Calculated properties

formula, symmetry, method, remark, result
tetragonal strontium iron osmium oxide Sr2FeOsO6, P4/mmm, r²SCAN, -, magnetisation μ0M in r2SCAN 0.00 T
Sc2Ni2GeTe, R-3m, r²SCAN, the magnetic order is undecided, largest atomic moment 0.10 μB; magnetisation 0.02 T; size of the spin polarisation at Fermi level 15 %; lead of parallel spins over the best other order 1.1 meV per magnetic atom
tetragonal Y12Pd2In3 intermetallic, I4/mmm, r²SCAN, -, volume 29 Å³ per atom
tetragonal K2TeCl2F4, I4/mmm, r2SCAN+rVV10, -, bulk modulus 20 GPa